First-principles data

compound & case & method & remark & E$_t$ − E$_v$ (+2/+1), 4H-SiC [eV] & E$_t$ − E$_v$ (+1/0), 4H-SiC [eV] & E$_t$ − E$_v$ (0/-1), 4H-SiC [eV] & E$_t$ − E$_v$ (-1/-2), 4H-SiC [eV] \\
\hline
C interstitial near the SiO$_2$/4H-SiC(11$\bar{2}$0) interface & depth 6.3 Å in 4H-SiC (interface 2), coordination 1C+2Si for q = +2, 1C+3Si for q = -2 & HISS & one site in one model; the same calculation in HSE06 missed its lab check & 1.05 & 1.81 & 2.88 & 3.26 \\